Si(111) with a monolayer of F (one on each outermost Si atom), etch step (*Si)SiF3 + HCl(g) → *SiH + SiClF3(g) (HCl breaking the last Si-Si back bond; once the site has reacted with 2 F2), 1.15 nm² supercell by HSE06-D3(BJ)//r2SCAN+rVV10 (remark: not checked against measurements; a better way to the gas may need less; an adsorbed atom starts beneath the surface; may include the relief of strain in an etched pit; other bonds change too; the product probably lies well above its usual form) -> desorption energy of the gas-phase product 0.39 eV
β-Si3N4(0001) bearing 6.0 NH2 groups and 6.0 NH groups per nm², reaction N-H* + SiMe3(NEt2) → N-SiMe3* + HNEt2 (first ligand exchange), surface cell area 1.50 nm² by rev-vdW-DF2//r2SCAN+rVV10 (remark: not checked against measurements; includes a rearrangement after desorption; the by-product is still bonded) -> desorption energy of the gaseous product -1.53 eV
Si0.5Ge0.5(100), with OH on each dimer's Si and H on its Ge, on alternate sides of the row, etch step (*Ge)(*GeH)(*Si)Si(OH) + HF(g) + HF(g) → (*Ge)(*GeH)SiF(OH) + *SiH + HF(g) (HF breaking the Si-Si back bond, with a second HF as the proton's relay), at the Si that starts bonded to O at 1.66, Si at 2.36, Ge at 2.40 and Ge at 2.47 Å, whose 2.36 Å bond breaks, 1.22 nm² cell by rev-vdW-DF2//r2SCAN+rVV10 (remark: not checked against measurements; a better way to the gas may need less; one random arrangement of the alloy) -> desorption energy of the gas-phase product 0.45 eV
amorphous SiO2 surface with a coverage of 4.1 OH/nm², etch step (*O)Si(OH)3 + H2O(g) → *OH + Si(OH)4(g) (H2O breaking the last Si-O back bond; once the site has reacted with 2 H2O), at the Si atom initially coordinated to four O atoms at 1.61, 1.61, 1.63 and 1.65 Å, breaking the 1.63 Å bond, 1.45 nm² supercell by rev-vdW-DF2//r2SCAN+rVV10 (remark: not checked against measurements; a better way to the gas may need less; one patch of a glass that a learned potential made; one site of one small amorphous model; the surface is metastable, as it has a lower form) -> desorption energy of the gas-phase product 1.35 eV
hydroxylated m-HfO2(-111) with 2.3 terminal and 2.3 bridging OH groups per nm², reaction O-Hf(NEt2)3* + H2O → O-Hf(NEt2)2(OH)* + HNEt2 (co-reactant's ligand exchange; following O-H* + Hf(NEt2)4 → O-Hf(NEt2)3* + HNEt2; the grafted Hf is bonded to two O of the surface), surface cell area 1.31 nm² by rev-vdW-DF2//r2SCAN+rVV10 (remark: not checked against measurements; includes a rearrangement after desorption) -> desorption energy of the gaseous product -0.82 eV
4H-SiC(0001), with one OH on each top Si atom, reaction O-H* + Hf(NMe2)4 → O-Hf(NMe2)3* + HNMe2 (first ligand exchange), surface cell area 0.98 nm² by RPBE//r2SCAN+rVV10 (remark: not checked against measurements; includes a rearrangement after desorption; on the hexagonally stacked one of this polytype's two terraces; other bonds change too) -> desorption energy of the gaseous product -1.76 eV
fluorinated β-Ga2O3 (010) surface with an F coverage of 11.6 nm⁻², ligand transfer F* + CCl4 → Cl* + CFCl3, which hands Cl to a top Ga atom (originally bonded to 3 F and 2 O), surface unit cell of 1.37 nm² by rev-vdW-DF2//r2SCAN+rVV10 (remark: not checked against measurements; includes a rearrangement after desorption; the ligand ends on another atom; the surface is metastable, as it has a lower form) -> product desorption energy -0.09 eV
Mo(110), with half a layer of O in threefold hollows (2×1), etch step *Mo + *OH + HCl(g) → *Mo-Cl + H2O(g) (HCl turning OH into H2O; once the site has reacted with 1 HCl), surface unit cell of 1.12 nm² by RPBE//r2SCAN+rVV10 (remark: not checked against measurements; a better way to the gas may need less) -> product desorption energy 0.18 eV
(0001) facet of LaF3, ligand transfer F* + Hhfac → hfac* + HF, which hands hfac to a top La atom (originally bonded to 9 F), surface unit cell of 1.33 nm² by RPBE//r2SCAN+rVV10 (remark: not checked against measurements; includes a rearrangement after desorption) -> product desorption energy -0.48 eV
hydroxylated α-Al2O3(0001), with 15.3 bridging OH per nm², reaction O-H* + W(NtBu)2(NMe2)2 → O-W(NtBu)2(NMe2)* + HNMe2 (first ligand exchange), 1.37 nm² cell by r2SCAN+rVV10 (remark: not checked against measurements; includes a rearrangement after desorption; other bonds change too) -> desorption energy of the gaseous product -0.74 eV
AlN(10-10) with NH2 and H coadsorbed on all surface Al and N sites, respectively (one per site), reaction N-H* + GaMe3 → N-GaMe2* + CH4 (first ligand exchange), 0.93 nm² surface cell by HSE06-D3(BJ)//r2SCAN+rVV10 (remark: not checked against measurements; includes a rearrangement after desorption) -> desorption energy of the gas-phase product -0.11 eV